With LAK, we obtain for cubic Ag-Cd-Pb compound Ag2CdPb (space group No. 216) an electronic DOS in a window of about ±0.2 eV centered on the Fermi energy of 0.364 states/eV per atom and an avg. Fermi velocity v_F of 10.32 10⁵ m/s.
Calculations on an atomically thin sheet of titanium rhenium sulfide (TiReS4) (+0.75% in-plane biaxial strain) with DFT (PBE) yield an electronic DOS in a window of about ±0.2 eV centered on the Fermi energy of 0.286 states/eV per atom, an E_strain of 1.383 meV atom⁻¹ and a mean in-plane 2D stress (positive = tensile) of 1.035 N/m.
With DFT (r2SCAN), we obtain for SnReTe4 (space group P2/m) an electronic DOS in a window of about ±0.2 eV centered on the Fermi energy of 0.411 states/eV per atom.
With DFT (PBE), we obtain for trigonal Nb-W-Mo compound NbWMo (space group No. 156) an electronic DOS in a window of about ±0.2 eV centered on the Fermi energy of 0.478 states/eV per atom and an avg. Fermi velocity v_F of 8.209 10⁵ m/s.
Calculations on AlB2-type vanadium diboride ([1-100] axis strained uniaxially by +1.6%) with DFT (PBE) yield an electronic DOS in a window of about ±0.2 eV centered on the Fermi energy of 0.413 states/eV per atom, an avg. Fermi velocity v_F of 4.814 10⁵ m/s, an E_strain of 3.791 meV atom⁻¹ and a tension-positive uniaxial stress of 9.671 GPa.
With revPBE, we obtain for tetragonal Mg-Pd-Zn compound Mg2PdZn (space group No. 123) ([001] axis strained by +1%, remaining dimensions unchanged) an electronic DOS in a window of about ±0.2 eV centered on the Fermi energy of 0.316 states/eV per atom, an E_strain of 0.484 meV atom⁻¹ and a tension-positive uniaxial stress of 0.864 GPa.
Calculations on cubic trivanadium silicide ((111) plane strained biaxially by +1%, remaining dimensions unchanged) with DFT (LDA) yield an electronic DOS in a window of about ±0.2 eV centered on the Fermi energy of 1.569 states/eV per atom.
Calculations on antifluorite dimagnesium stannide (space group No. 225) with LAK yield an electronic DOS in a window of about ±0.2 eV centered on the Fermi energy of 0.062 states/eV per atom.
With DFT (PBE), we obtain for HfVPtSe6 (space group P3m1) an electronic DOS in a window of about ±0.2 eV centered on the Fermi energy of 0.321 states/eV per atom, a spin polarisation near the Fermi level of 65.82 % and a maximum local spin moment of 1.766 μB.
Calculations on orthorhombic titanium tantalum carbide (TiTaC2) (space group No. 59) ([100] axis strained uniaxially by +0.8%) with WC yield an electronic DOS in a window of about ±0.2 eV centered on the Fermi energy of 0.304 states/eV per atom.
Calculations on CoNiSi4 (space group P4/mmm) (-3.6% biaxial strain in the (001) plane) with RPBE yield an electronic DOS in a window of about ±0.2 eV centered on the Fermi energy of 0.171 states/eV per atom.
With DFT (r2SCAN), we obtain for tetragonal MoGeSi (space group No. 107) ((001)-plane biaxial strain: +3%) (remark: doubtful) an electronic DOS in a window of about ±0.2 eV centered on the Fermi energy of 0.089 states/eV per atom.
Calculations on orthorhombic ordered Ta0.5Nb0.5N (space group No. 25) with revPBE yield an electronic DOS in a window of about ±0.2 eV centered on the Fermi energy of 0.056 states/eV per atom.
Calculations on cubic strontium chromium titanium oxide (Sr2CrTiO6) (space group No. 225) with DFT (PBEsol) yield an electronic DOS in a window of about ±0.2 eV centered on the Fermi energy of 0.351 states/eV per atom, a spin polarisation near the Fermi level of 99.98 % and a maximum local spin moment of 1.813 μB.
With DFT (PBEsol), we obtain for tetragonal hafnium nickel silicide (HfNiSi2) (space group No. 123) an electronic DOS in a window of about ±0.2 eV centered on the Fermi energy of 0.458 states/eV per atom and an avg. Fermi velocity v_F of 5.106 10⁵ m/s.
Calculations on VNb3N4 (space group R-3m) with DFT (r2SCAN) yield an electronic DOS in a window of about ±0.2 eV centered on the Fermi energy of 0.567 states/eV per atom.
With MS2, we obtain for tetragonal Fe-Pt-Ni compound FePtNi3 (space group No. 107) ((001)-plane biaxial strain: +2%) an electronic DOS in a window of about ±0.2 eV centered on the Fermi energy of 0.903 states/eV per atom, a spin polarisation near the Fermi level of -61.03 % and a maximum local spin moment of 2.992 μB.
Calculations on hexagonal Th-Ga compound ThGa2 (space group No. 191) ((0001)-plane biaxial strain: -1.5%) with DFT (LDA) yield an electronic DOS in a window of about ±0.2 eV centered on the Fermi energy of 0.247 states/eV per atom, an avg. Fermi velocity v_F of 5.065 10⁵ m/s, an E_strain of 6.043 meV atom⁻¹ and a mean biaxial stress (tension positive) of -3.117 GPa.
Calculations on monoclinic Pt-Cu-Al compound PtCu2Al (space group No. 10) with DFT (PBE) yield an electronic DOS in a window of about ±0.2 eV centered on the Fermi energy of 0.345 states/eV per atom and an avg. Fermi velocity v_F of 6.461 10⁵ m/s.
With DFT (r2SCAN), we obtain for tetragonal K-Na-In-Hg compound KNaInHg (space group No. 129) (lattice fixed to that of SrNaInHg) an electronic DOS in a window of about ±0.2 eV centered on the Fermi energy of 0.604 states/eV per atom.
Calculations on tetragonal Nb-Ru-Al compound NbRu2Al (space group No. 123) ([100] axis strained by +2.4%, remaining dimensions unchanged) with DFT (LDA) yield an electronic DOS in a window of about ±0.2 eV centered on the Fermi energy of 0.329 states/eV per atom.
Calculations on TiHfCN (space group P4/mmm) (+2% biaxial strain in the (001) plane, other dimensions held) with DFT (PBE) yield an electronic DOS in a window of about ±0.2 eV centered on the Fermi energy of 0.295 states/eV per atom, an avg. Fermi velocity v_F of 6.652 10⁵ m/s, an E_strain of 17.75 meV atom⁻¹ and a mean biaxial stress (tension positive) of 12.11 GPa.
Calculations on Mo2PtAg (space group Pmm2) with DFT (LDA) yield an electronic DOS in a window of about ±0.2 eV centered on the Fermi energy of 0.591 states/eV per atom and an avg. Fermi velocity v_F of 3.792 10⁵ m/s.
Calculations on cubic molybdenum nickel silicide (MoNiSi) (space group No. 216) with rev-vdW-DF2 yield an electronic DOS in a window of about ±0.2 eV centered on the Fermi energy of 1.182 states/eV per atom, an avg. Fermi velocity v_F of 2.072 10⁵ m/s, a spin polarisation near the Fermi level of 15.95 % and a maximum local spin moment of 0.897 μB.
With DFT (PBE), we obtain for cubic Li-Ru-Al compound Li2RuAl (space group No. 216) an electronic DOS in a window of about ±0.2 eV centered on the Fermi energy of 0.395 states/eV per atom and an avg. Fermi velocity v_F of 5.555 10⁵ m/s.
Calculations on tetragonal Fe-Co-Ga compound FeCoGa2 (space group No. 123) ([110] axis strained uniaxially by -2.4%) with DFT (PBE) yield an electronic DOS in a window of about ±0.2 eV centered on the Fermi energy of 0.728 states/eV per atom, an avg. Fermi velocity v_F of 2.697 10⁵ m/s, a spin polarisation near the Fermi level of -56.17 % and a maximum local spin moment of 0.588 μB.
With DFT (PBEsol), we obtain for rhombohedral silver antimonide (Ag2Sb) (space group No. 166) an electronic DOS in a window of about ±0.2 eV centered on the Fermi energy of 0.293 states/eV per atom, an avg. Fermi velocity v_F of 11.12 10⁵ m/s, an orientationally averaged unscreened plasma frequency of 7.618 eV, an intraband plasma energy for polarisation parallel to the basal plane of 8.140 eV, a Drude ħω_p (c-axis component) of 6.448 eV and a mean ρ_0 × λ over crystal directions of 10.81 10⁻¹⁶ Ω m².
Calculations on Ti2Pb3C3Sn2 (space group P3m1) with DFT (PBEsol) yield an electronic DOS in a window of about ±0.2 eV centered on the Fermi energy of 0.753 states/eV per atom, a spin polarisation near the Fermi level of 23.49 % and a maximum local spin moment of 1.190 μB.
With optB88-vdW, we obtain for a sheet of NbSe2 an electronic DOS in a window of about ±0.2 eV centered on the Fermi energy of 0.940 states/eV per atom.
Calculations on L21 Co2FeSi with DFT (PBE) (remark: doubtful) yield an electronic DOS in a window of about ±0.2 eV centered on the Fermi energy of 0.770 states/eV per atom and a spin polarisation near the Fermi level of -52.07 %.
Calculations on L12 Pt3Sn (pressure: 6 GPa) with DFT (r2SCAN) yield an electronic DOS in a window of about ±0.2 eV centered on the Fermi energy of 0.269 states/eV per atom and an avg. Fermi velocity v_F of 3.297 10⁵ m/s.
With LAK, we obtain for PbSnTe2 (space group Pmma) (-1% biaxial strain in the (001) plane) (remark: doubtful) an electronic DOS in a window of about ±0.2 eV centered on the Fermi energy of 0.069 states/eV per atom.